r2SCAN meta-GGA gives the (112) surface of Ti5VIr6 (Immm) a work function of 4.21 eV.

GGA-PBEsol predicts that a Zr₉O₂N₄(10-12) slab (P-3c1, #165) has a work function of 3.07 eV.

r2SCAN+rVV10 gives a (11-23) slab of keithconnite (Pd₂₀Te₇) a work function of 4.80 eV.

r2SCAN meta-GGA gives the (21-32) surface of LaNi3Cu2 (P6/mmm) (no spin) a work function of 3.74 eV.

r2SCAN meta-GGA predicts that a Cu₈AlSi₂(01-11) slab (P-3m1, #164) has a work function of 4.53 eV.

r2SCAN meta-GGA predicts that a NiRhBe₂(110) slab (Fm-3m, #225) (no spin) has a work function of 4.94 eV.

GGA-PBEsol gives the (102) surface of Fe3AlSi2 (P4/mmm) (no spin) a work function of 4.60 eV.

r2SCAN meta-GGA gives a Mg₇Pt₂Au₂(112) slab (I4/mmm, #139) a work function of 3.96 eV.

r2SCAN meta-GGA predicts that a SrCu₄As₂(10-14) slab (R-3m, #166) has a work function of 3.75 eV.

r2SCAN meta-GGA gives a Nb₂NiAs(012) slab (P2₁/m, #11) (no spin) a work function of 4.26 eV.

r2SCAN meta-GGA predicts that the (110) surface of half-Heusler MgPdSb (F-43m) has a work function of 4.45 eV.

r2SCAN meta-GGA gives a Pd₅BiAs(11-20) slab (R-3, #148) a work function of 4.59 eV.

vdW-DF3-opt2 predicts that the (021) surface of YAlC (Cmcm) has a work function of 3.14 eV.

r2SCAN meta-GGA gives a Zr₆ZnGa(112) slab (P4/mmm, #123) a work function of 4.03 eV.

RPBE gives a CePd₇Au₄(-121) slab (P-1, #2) a work function of 4.37 eV.

r2SCAN+rVV10 gives the (110) surface of CaIn (Pm-3m) a work function of 3.21 eV.

r2SCAN meta-GGA gives the (101) surface of MnP-type MoAs (Pnma) a work function of 4.68 eV.

r2SCAN meta-GGA predicts that an AgMo₆Se₈ Chevrel phase(01-12) slab has a work function of 5.34 eV.

r2SCAN+rVV10 gives a CaGaP(011) slab (Pnma, #62) a work function of 2.74 eV.

r2SCAN meta-GGA predicts that a beta1-NiZn(201) slab (no spin) has a work function of 4.36 eV.

r2SCAN meta-GGA gives a ZrAl3-type Pd₃In(116) slab (I4/mmm, #139) a work function of 4.67 eV.

r2SCAN meta-GGA gives a CePt₃B(110) slab (P4mm, #99) a work function of 3.74 eV.

r2SCAN meta-GGA gives the (11-20) surface of AcGaN (R-3m) a work function of 2.92 eV.

r2SCAN meta-GGA predicts that a ZrAgBe(010) slab (Cmcm, #63) has a work function of 4.28 eV.

r2SCAN meta-GGA predicts that a Co₂MnAl(331) slab (Fm-3m, #225) has a work function of 4.44 eV.

r2SCAN meta-GGA gives the (001) surface of Mg2AgAl (Cmcm) a work function of 4.18 eV.

r2SCAN meta-GGA gives a CaFe₂B₆(121) slab (Immm, #71) (no spin) a work function of 4.20 eV.

r2SCAN meta-GGA predicts that a Co₅Pt₂(111) slab (C2/m, #12) has a work function of 4.63 eV.

r2SCAN meta-GGA predicts that a RuIn₂(311) slab (Fddd, #70) has a work function of 4.31 eV.

r2SCAN meta-GGA gives the (11-3) surface of Ta2Ni7 (C2/m) (no spin) a work function of 4.88 eV.

r2SCAN+rVV10 predicts that a NaCdBi(201) slab (Pnma, #62) has a work function of 3.51 eV.

r2SCAN meta-GGA gives the (10-11) surface of KCu4S4 (P-3m1) a work function of 3.08 eV.